CdMgGe (F$\bar{4}$3m)
functional: LDA (VWN)
remark: doubtful: it includes the strain energy of another functional's geometry
energy of mixing ΔE$_{mix}$ (reference states: Mg$_{2}$Ge and Cd$_{2}$Ge, both in space group Fm$\bar{3}$m): -31.93 meV per atom